DFT results

1. adsorbate-free Rh(111), surface Rh atom (bonded to 9 Rh, and to N of the adsorbate; 0.1 Å above the adsorbate-free surface's top heavy atom; one of 2 alike) beside the adsorbed product of the step NMe2* → MeN=CH2* + H* (earlier: NMe2 is adsorbed alone), surface concentration Γ = 1.01 nm⁻²: r2SCAN ΔSCF on r2SCAN+rVV10 geometries (remark: its lab check passed, but had no case like this; the product may have lower forms) E_B(Rh 3d5/2) (E_F = 0, calibrated to one experimental line) 307.21 eV, ΔE_B(Rh 3d5/2) relative to the substrate line -0.01 eV, Rh 3d5/2 initial-state shift vs. the substrate line -0.19 eV, core-hole screening contribution to the Rh 3d5/2 BE shift relative to the substrate signal 0.18 eV